Computed values

Nb6GaSb (Pm-3) | r2SCAN | g(E<sub>F</sub>): 1.20 per eV per atom
TaW<sub>2</sub> (C2/m, no. 12) | r2SCAN | g(E<sub>F</sub>): 0.39 per eV per atom
BaYPd2Ga2 (P-3m1) | r2SCAN | g(E<sub>F</sub>): 0.71 per eV per atom
Ca<sub>6</sub>Pd<sub>5</sub>Zn (Immm, no. 71) | r2SCAN | g(E<sub>F</sub>): 0.31 per eV per atom
Zn3Ga7 (C2/m) | r2SCAN | g(E<sub>F</sub>): 0.34 per eV per atom
Gd2Fe17N3 (R-3m) | r2SCAN | g(E<sub>F</sub>): 0.40 per eV per atom
LaNbGa (P4/nmm, no. 129) | r2SCAN | g(E<sub>F</sub>): 0.56 per eV per atom
Co3P2Tm (Pmmn, #59) | r2SCAN | g(E<sub>F</sub>): 0.43 per eV per atom